DFT results

Compound	Case	Theory	Remark	Result
amorphous multicomponent oxide with In, Ga and Zn cations in a mole ratio of 1:3:2	Ga atom (bonded to 5 O at 1.87 to 2.00 Å) (the higher in coupling of 2 such), defect-free, melt-quenched sample 7	r2SCAN with semicore states	such values missed their lab check; a learned potential made the glass	⁷¹Ga quadrupolar coupling constant C_Q -8.0 MHz
low-density a-InGaZnO$_{4}$ model with ρ = 5.53 g·cm⁻³	Ga atom (bonded to 4 O; 3.33 Å from the defect) at an O vacancy holding one H (charge -1; as H on metal; the missing O was bonded to 1 In and 2 Zn; nearest metals Zn at 1.2 Å, In at 1.9 Å, Zn at 2.1 Å, Ga at 3.1 Å and Zn at 3.7 Å)	HSE06 on r2SCAN geometries	such values missed their lab check; a learned potential made the glass; metals trap two of the electrons, and in HSE06 such forms are almost never as stable as charge +1; includes a lasting rearrangement of the glass; the sign means little, as η is near 1	⁷¹Ga quadrupolar coupling constant C_Q -14.0 MHz
amorphous Ga-Zn-O with Ga:Zn = 5:1	Ga atom (bonded to 5 O; 3.13 Å from the defect) at an O vacancy (charge +2; the missing O was bonded to 3 Ga and 1 Zn; nearest metals Ga at 2.1 Å, Ga at 2.3 Å, Ga at 2.8 Å, Zn at 2.9 Å and Ga at 3.1 Å)	r2SCAN	such values missed their lab check; a learned potential made the glass; includes a lasting rearrangement of the glass	⁷¹Ga quadrupolar coupling constant C_Q 19.7 MHz; EFG asymmetry parameter η 0.51
amorphous multicomponent oxide with In, Ga and Zn cations in a mole ratio of 1:2:1	Ga atom (bonded to 5 O at 1.84 to 2.32 Å), defect-free, melt-quenched sample 3	r2SCAN with semicore states	such values missed their lab check; a learned potential made the glass	⁷¹Ga quadrupolar coupling constant C_Q -17.0 MHz
amorphous Ga2O3	Ga atom (bonded to 4 O at 1.77 to 2.00 Å), defect-free, quenched sample 4	r2SCAN with semicore states	such values missed their lab check; a learned potential made the glass	⁷¹Ga quadrupolar coupling constant C_Q -36.0 MHz
amorphous In-Ga-Zn oxide (In:Ga:Zn = 5:1:3)	Ga atom (bonded to 4 O at 1.84 to 1.90 Å), defect-free, quenched sample 4	LAK on r2SCAN geometries	such values missed their lab check; a learned potential made the glass	⁷¹Ga quadrupolar coupling constant C_Q -8.2 MHz
amorphous multicomponent oxide with In, Ga and Zn cations in a mole ratio of 2:1:2	Ga atom (bonded to 4 O; 3.61 Å from the defect) at interstitial H (charge -1; as H on metal; nearest metals Zn at 1.7 Å, In at 1.8 Å, In at 2.4 Å, In at 3.1 Å and Zn at 3.6 Å)	HSE06 on r2SCAN geometries	such values missed their lab check; a learned potential made the glass; usually not the lowest form at this charge	⁷¹Ga quadrupolar coupling constant C_Q 22.1 MHz
amorphous multicomponent oxide with In, Ga and Zn cations in a mole ratio of 1:4:1	Ga atom (bonded to 4 O; 3.21 Å from the defect) at an O vacancy holding two H (charge 0; as two H on metals; the missing O was bonded to 1 In and 2 Ga; nearest metals Ga at 2.1 Å, Ga at 2.4 Å, In at 2.5 Å, Ga at 2.9 Å and Ga at 3.3 Å)	r2SCAN	such values missed their lab check; a learned potential made the glass	⁷¹Ga quadrupolar coupling constant C_Q 16.8 MHz; EFG asymmetry parameter η 0.53